Computed values

compound	space group	functional	result
Zn$_2$Rh$_3$Y	P6/mmm	r2SCAN	hyperbolic spectral bandwidth Δ(ħω) 0.00 eV; absorptive part ε$_2$ of the interband dielectric function averaged from 800 to 2500 nm 53
VInF$_6$	Fm$\bar{3}$m	r2SCAN+U	mean Bader effective charge Q$_B$ of In 2.28 e; mean Bader effective charge Q$_B$ of V 2.18 e; mean Bader effective charge Q$_B$ of F -0.74 e